| Formula | Symmetry | Theory | Result |
|---|---|---|---|
| rhombohedral NbSe2 | R-3m, no. 166 | Meep, on r2SCAN+D4 | wire-grid polarizer extinction ratio at 248 nm 40.1 dB; wire-grid transmission for the passed polarisation at 248 nm 41 % |
| hexagonal BaMgMo3O8 | P63mc, no. 186 | r2SCAN+U | formation energy from the elements -2.23 eV/atom |